Calculated properties

Q: What does HSE06 give for the point defect Cd(Ti) in Ba₃Ti₂O₆ in I4/mmm (1 in 6)?
A: The ΔE_sub is 2.8 eV.

Task: estimate the LDA result for the point defect Pb(Ge) in YFeGe in I4/mmm (1 in 10) (remark: doubtful: it includes the strain energy of another functional's geometry).
Answer: ΔE_sub 1.7 eV

Q: What does PET-OMat-S (machine-learned potential) give for the point defect Cu(Fe) in Ta₂CrFe in Fm3̄m (1 in 8)?
A: The ΔE_sub is 1.1 eV.

Task: estimate the HSE06 result for Sr substituting for Ba in Ba2Pd3Ga4Sn in C222 (1 in 6) (remark: doubtful: it includes the strain energy of another functional's geometry).
Answer: ΔE_sub -0.2 eV

Task: estimate the PET-OMat-S (machine-learned potential) result for Er on the In site in cubic indium mononitride (1 in every 16 substituted).
Answer: ΔE_sub -3.2 eV

Task: estimate the PBEsol result for P substituting for Ge (next to 3 Si and 1 Sn) in SnSi5Ge6 in P2 (1 in 12) (remark: doubtful).
Answer: ΔE_sub 0.2 eV

Task: estimate the r2SCAN+rVV10 result for the point defect Ge(Al) in B2 PdAl in Pm3̄m (1 in 16) (remark: doubtful: it includes the strain energy of another functional's geometry).
Answer: ΔE_sub 1.6 eV

Q: What does vdW-DF3-opt1 give for the point defect Sb(Sn) (site 1 of 2) in MgSnO₂ in Pmm2 (1 in 6) (remark: doubtful: it includes the strain energy of another functional's geometry)?
A: The ΔE_sub is 1.4 eV.

Task: estimate the r2SCAN result for the point defect Sc(Mo) in A15 Mo₃Sn (1 in 24).
Answer: ΔE_sub -0.8 eV

Q: What does BEEF-vdW give for Ga substituting for Co in a sheet of CoPtSe4 (1 in 6) (remark: doubtful: it includes the strain energy of another functional's geometry)?
A: The ΔE_sub is -0.3 eV.

Q: What does HSE06 give for the point defect Sb(Ti) in A15 Ti₃Ir (1 in 24)?
A: The ΔE_sub is -0.6 eV.

Task: estimate the LDA result for Pd substituting for Cu in NbCuAl2 in P4/mmm (1 in 8) (remark: doubtful: it includes the strain energy of another functional's geometry).
Answer: ΔE_sub -0.8 eV

Q: What does PBEsol give for S substituting for O (next to 1 Nb and 2 Sc) in wolframite-type ScNbO4 in P2/c (1 in 16)?
A: The ΔE_sub is 4.2 eV.

Q: What does r2SCAN+D3(BJ) give for the point defect In(Bi) (next to 2 S and 4 Te) in Bi₂Sb₄STe₈ in P1 (1 in 4)?
A: The ΔE_sub is -0.4 eV.

Q: What does vdW-DF-cx give for the point defect Cu(Sn) (site 2 of 2) in Sn₃Sb₂Se₆ in P3̄1m (1 in 9) (remark: doubtful: it includes the strain energy of another functional's geometry)?
A: The ΔE_sub is 1.4 eV.

Task: estimate the GAM result for the point defect Ta(Mg) in cubic MgO₂ (1 in 8) (remark: doubtful: the cell isn't fully relaxed).
Answer: ΔE_sub -1.1 eV

Q: What does LDA give for the point defect Ni(Cr) in HfCrN in P4/nmm (1 in 8) (remark: doubtful: it includes the strain energy of another functional's geometry)?
A: The ΔE_sub is 1.4 eV.

Q: What does PBEsol give for the point defect Br(S) (site 1 of 2) in Sc₄S₃ in Cmmm (1 in 12)?
A: The ΔE_sub is 2.2 eV.

Q: What does HSE06 give for the point defect Ag(Cu) in Cu₂NiAsS₄ in I4̄2m (1 in 8) (remark: doubtful: it includes the strain energy of another functional's geometry)?
A: The ΔE_sub is 0.7 eV.

Q: What does MACE-MPA-0 (machine-learned potential) give for the point defect Pt(Ag) in BaAgIn₆ in P4/mmm (1 in 4)?
A: The ΔE_sub is -1.2 eV.

Task: estimate the HSE06 result for the point defect Al(B) in Mn₂Co₂₁B₆ in Fm3̄m (1 in 6) (remark: doubtful: it includes the strain energy of another functional's geometry).
Answer: ΔE_sub 1.4 eV

Task: estimate the optB88-vdW result for the point defect Cd(Al) in Rh₆Al₂B in Fm3̄m (1 in 8) (remark: doubtful: it includes the strain energy of another functional's geometry).
Answer: ΔE_sub 1.7 eV

Task: estimate the HSE06+D3(BJ) result for As substituting for Te (site 1 of 2) in Pt4S3Se3Te2 in P1 (1 in 4).
Answer: ΔE_sub 0.3 eV

Q: What does PBEsol give for the point defect Cl(Se) (site 2 of 2) in Pb₇S₄Se₃ in C2/m (1 in 9)?
A: The ΔE_sub is -0.3 eV.